First-principles data

| formula | space group | system | theory | remark | result |
|---|---|---|---|---|---|
| SrTiO₃ crystallized in a perovskite lattice | - | (111) film at +1% biaxial strain, space group Cc, pseudocubic axes a ≤ b ≤ c | PBEsol on r²SCAN+rVV10 geometries | not checked against measurements | average BEC of O along a -3.14 e; average Born dynamical charge of O along b -3.18 e; average dynamical effective charge of oxygen in the c direction -3.16 e |
| alpha-BeO | - | Ge_{Be}, q = +2, defect density 1×10²⁰ cm⁻³, without phonon-carrier scattering | r²SCAN + T-matrix and Boltzmann transport | this method missed its lab check on dopants that give free carriers | mean inverse phonon lifetime at 3 THz from the defect mass difference alone 4.4 ns⁻¹; mean inverse phonon lifetime at 4 THz from the defect mass difference alone 27 ns⁻¹; mean inverse phonon lifetime at 6 THz from the defect mass difference alone 390 ns⁻¹; mean inverse phonon lifetime at 8 THz from the defect mass difference alone 94 ns⁻¹; mean inverse phonon lifetime at 12 THz from the defect mass difference alone 51 ns⁻¹; mean inverse phonon lifetime at 16 THz from the defect mass difference alone 64 ns⁻¹ |
| diamond cubic Si | Fd-3m | N on Si's site next to a vacancy of Si, charge 0, spin 1/2, about Cs symmetry, nucleus: Si with 3 Si at 2.33 to 2.34 Å, with the most spin | DD-PBE0 on HSE06 geometries | - | Voronoi atomic spin population ρ 0.491 electrons |
| gas-phase reaction AlCl2(OH) → AlCl2 + OH | - | - | PBE0-D3(BJ) | - | initial-state Al-O bond length for the ligand that is lost 1.676 Å; total Wiberg-Mayer bond order to the leaving ligand 0.81; relaxed bond stiffness (inverse compliance) of the bond being cleaved 431 N/m; Bader charge of the leaving ligand in the reactant -0.83 e; bond snapping energy (electronic, unrelaxed fragments) 517 kJ/mol |
| one Mn atom on free-standing monolayer 1H-WSe2 with two Se vacancies, one in each face and as close as they can be | - | where it lands, in a periodic sheet of 79 atoms | HSE06+rVV10 on r²SCAN+rVV10 geometries | - | HOMO energy relative to the vacuum level on the atom's side -5.15 eV; energy of the lowest unoccupied state referenced to the atom-side vacuum level -3.63 eV |
| cyclo[CH2CH2CH2CH2CH2CH] adsorbed on Al-terminated Al3Ti(110) | - | - | r²SCAN+rVV10//rev-vdW-DF2 | the same calculation in rev-vdW-DF2 missed its lab check | E_f (vs. CH₄(g), H₂(g)) 4.75 eV |
| amorphous InGaZnO_x (In/Ga/Zn molar ratio 1/2/1) | - | In atom (neighbours O at 2.12, 2.15, 2.17 and 2.27 Å; nearest metal Zn at 3.16 Å; 1.84 Å from the defect) with the most spin in its sphere at an O vacancy (charge +1; the missing O was bonded to 1 In and 2 Zn; nearest metals Zn at 1.8 Å, In at 1.8 Å, Zn at 1.9 Å, Ga at 3.5 Å and Ga at 3.7 Å) | HSE06 on r²SCAN geometries | not checked against measurements; a learned potential made the glass; this method's Ga and In couplings were 30 to 70% too small in two measured radicals; the isotropic part lacks core polarization; this form is never the stable one in HSE06 | isotropic part of the ¹¹⁵In hyperfine tensor 4464 MHz; ¹¹⁵In hyperfine coupling tensor principal component (smallest in magnitude) 4383 MHz; middle eigenvalue of the In-115 hyperfine matrix (ordered by magnitude) 4388 MHz; largest-magnitude principal value of the ¹¹⁵In hyperfine tensor 4621 MHz |
| indium gallium oxide (amorphous, 1 In per 2 Ga) | - | O atom (bonded to 1 In and 2 Ga; 4.00 Å from the defect) at an O vacancy holding one H (charge -1; as H on metal; the missing O was bonded to 4 Ga; nearest metals Ga at 1.7 Å, Ga at 2.0 Å, Ga at 2.2 Å, Ga at 2.2 Å and Ga at 3.3 Å) | r²SCAN | not checked against measurements; a learned potential made the glass; it may ionize in a larger cell; metals trap two of the electrons, and in HSE06 such forms are almost never as stable as charge +1; without the cell's charged background, about 0.2 eV higher per unit of positive charge; with the core hole its sign may differ | O 1s binding energy shift in the initial-state approximation, relative to the O mean in the pristine film -0.22 eV; change in the atom's initial-state O 1s binding energy on introducing the defect -0.02 eV |
| Si grain-boundary diffusion in fcc Cu along the Σ5 (310)[001] symmetric tilt boundary | - | - | r²SCAN | this method missed its lab check | segregation energy, E_seg, with respect to the most stable bulk site in Cu (negative for attraction) -0.35 eV |
| cristobalite-like GeSe2 | I-42d | Cr on Ge's site | HSE | this method missed its lab check on levels | 0–0 transition energy for electron capture starting from charge state 0 1.54 eV; Franck-Condon shift dFC for capture of an electron by a center of charge 0 0.43 eV; mean phonon energy ħω for electron capture at q = 0 22 meV; lower-bound Huang-Rhys factor for capture of an electron by the defect with charge 0 19.9; classical electron capture barrier ΔEb (initial charge 0) 0.71 eV; free-to-bound emission peak (radiative electron capture, initial q = 0) 1.11 eV |
| amorphous InGaZnO4 of low density (5.53 g/cm³) | - | O atom (bonded to 1 In, 1 Ga and 1 Zn; 3.13 Å from the defect) at an O vacancy (charge +2; the missing O was bonded to 1 In and 3 Zn; nearest metals Zn at 2.1 Å, In at 2.2 Å, Zn at 2.7 Å, Zn at 2.8 Å and Ga at 3.3 Å) | r²SCAN | not checked against measurements; a learned potential made the glass; without the cell's charged background, about 0.2 eV higher per unit of positive charge; with the core hole its sign may differ | O 1s binding energy shift in the initial-state approximation, relative to the O mean in the pristine film 0.38 eV; change in the atom's initial-state O 1s binding energy on introducing the defect 0.51 eV |
| bixbyite In₂O₃ | #206 | Cuᵢ diffusion, path: the lowest for long-range travel, charge +2 | r²SCAN | a rival form or path lies close; the supercell may bias an open shell's anisotropy; not checked against measurements | dE_m/dε for in-plane biaxial strain, (001) plane (ε > 0 in tension, min. over orientations) -63 meV/%; rate of change of the diffusion barrier with equibiaxial tensile strain in the (001) plane, highest value over orientations -32 meV/%; minimum strain derivative of the migration barrier over orientations, uniaxial stress along [110] (tensile strain positive) -40 meV/%; (∂Em/∂ε)_max over orientations, uniaxial stress along [110], tension positive -1 meV/% |
| non-crystalline SiO₂ with 4.1 surface OH groups per square nanometer | - | reaction O-H* + Hf(NMe2)4 → O-Hf(NMe2)3* + HNMe2 (Hf(NMe2)4 = tetrakis(dimethylamido)hafnium) at a full inhibitor layer of trimethoxy(phenyl)silane (bound by SiPh(OMe)3 + H* → SiC8H11O2* + CH4O; 2.1 per nm²), 1.45 nm² supercell | r²SCAN+rVV10 | one patch of a glass that a learned potential made; the slab has a lower form | Bader charge of the reacting O atom at the transition state -1.52 e; Bader charge of the reacting H atom at the transition state 0.59 e; Bader charge of the reacting Hf atom at the transition state 2.46 e; Bader charge of the reacting N atom at the transition state -1.25 e |
| gas-phase reaction SiCl2(OH2) → SiCl2 + H2O | - | - | ωB97M-V//PBE0-D3(BJ) | not checked against measurements | bond-breaking enthalpy at 298 K 48.2 kJ/mol; Gibbs energy change on reaction at 298 K and 1 bar 9 kJ/mol; Gibbs energy change on reaction at 500 K and 1 bar -18 kJ/mol; Gibbs energy change on reaction at 700 K and 1 bar -43 kJ/mol |
| cyclo[CH₂CH₂CH₂CH₂CH]* → cyclo[CH₂CH₂CH₂CHCH]* + H* on Ru/Si-terminated CsCl-type RuSi(110) | - | - | r²SCAN+rVV10//rev-vdW-DF2 | not checked against measurements | reaction energy with each species adsorbed separately -0.22 eV |
| MoO(NH₂)Cl₂(ad) → MoO(HCl)(NH)Cl(ad) step on the Mo/N termination of β-Mo₂N(001) | - | - | r²SCAN+rVV10//rev-vdW-DF2 | the same calculation in rev-vdW-DF2 missed its lab check | intrinsic activation energy of the surface step, from the adsorbed reactant 2.95 eV |